First-principles data

an Co atom inserted into amorphous Zn2SiO4 (q = +2, mean over supercells) was studied in DD-PBE0 on r²SCAN geometries (remark: not checked against measurements; a learned potential made the glass), where its barrier to migrate 10 Å from its lowest site equals 2.05 eV.
The reaction O(surface) + H2S(g) → S(surface) + H2O(g) on initially bare rutile SnO2(110), after replacing 1.6 O per nm² by S (lateral cell area of 1.29 nm²) was studied in r²SCAN+rVV10 (remark: not checked against measurements; sensitive to the slab's thickness), where its mean reaction energy (from zero up to this coverage) equals -0.67 eV and its mean reaction energy (from 0.8 per nm² up to this coverage) equals -0.64 eV.